At the r²SCAN+rVV10 on rev-vdW-DF2 geometries level, an ordered monolayer of the carboxylic acid C3H6O2 (R-COOH → RCOO* + ½ H2, R = ethyl) on bare Ni(111) (4.81 molecules per nm², 1 per cell) (remark: not checked against measurements; uncertain by about 0.2 μB) shows a change in the ferromagnetic slab's spin moment on coating of 0.0 μB per molecule.